Calculated properties

Calculations on defect chalcopyrite cobalt thiogallate (temperature: 600 K) with r2SCAN meta-GGA yield a median phonon MFP for thermal transport of 71 nm, a median phonon group velocity (heat-carrying modes) of 2.8 km/s and a τ$_{median}$ of heat-conducting phonons of 22 ps.